DFT results

nitrogen substituting for oxygen in amorphous gallium zinc oxide with Ga:Zn = 1:5, site: O, original coordination: 4 Zn (1.93, 1.95, 1.95, 2.02 Å); DD-PBE0 (remark: a learned potential made the glass; not checked against measurements, and a related check on crystals missed; one site in one model); reaction energy E$_r$ for occupying the vacant O site from ½N$_2$ (charge state going from +2 to -1, electron chemical potential at the CBM, negative if downhill) -3.36 eV
fluorine substituting for oxygen in amorphous indium gallium oxide with In:Ga = 1:1, O site with Ga–O = 1.83 Å and In–O = 2.09, 2.10 Å before defect formation; r2SCAN (remark: a learned potential made the glass; not checked against measurements; one site in one model; includes a lasting rearrangement of the glass); reaction energy E$_r$ for occupying the vacant O site from ½F$_2$ (charge state going from +2 to +1, electron chemical potential at the CBM, negative if downhill) -4.25 eV
fluorine substituting for oxygen in amorphous gallium zinc oxide with Ga:Zn = 1:2, site-averaged value; HSE06 (remark: a learned potential made the glass; not checked against measurements); reaction energy E$_r$ for occupying the vacant O site from ½F$_2$ (charge state going from 0 to +1, electron chemical potential at the CBM, negative if downhill) -4.09 eV; reaction energy E$_r$ for occupying the vacant O site from ½F$_2$ (charge state going from +2 to +1, electron chemical potential at the CBM, negative if downhill) -5.05 eV
N on O's site in amorphous Ga-Zn oxide (Ga:Zn = 5:1), mean over 4 sites with 2 Ga + 1 Zn around the replaced O; HSE06 (remark: a learned potential made the glass; not checked against measurements, and a related check on crystals missed; the sites that gave a value needn't be typical); reaction energy E$_r$ for occupying the vacant O site from ½N$_2$ (charge state going from +2 to -1, electron chemical potential at the CBM, negative if downhill) -1.85 eV
chlorine substituting for oxygen in amorphous Ga$_2$O$_3$, site-averaged value; DD-PBE0 (remark: a learned potential made the glass; not checked against measurements); reaction energy E$_r$ for occupying the vacant O site from ½Cl$_2$ (charge state going from 0 to +1, electron chemical potential at the CBM, negative if downhill) 0.05 eV
Cl on O's site in amorphous In-Ga oxide (In:Ga = 1:2), at an O site originally bonded to Ga at 1.88 Å, Ga at 1.94 Å, Ga at 2.03 Å, Ga at 2.07 Å; DD-PBE0 (remark: a learned potential made the glass; not checked against measurements; one site in one model; includes a lasting rearrangement of the glass); reaction energy E$_r$ for occupying the vacant O site from ½Cl$_2$ (charge state going from 0 to +1, electron chemical potential at the CBM, negative if downhill) -0.25 eV; reaction energy E$_r$ for occupying the vacant O site from ½Cl$_2$ (charge state going from +2 to +1, electron chemical potential at the CBM, negative if downhill) -1.38 eV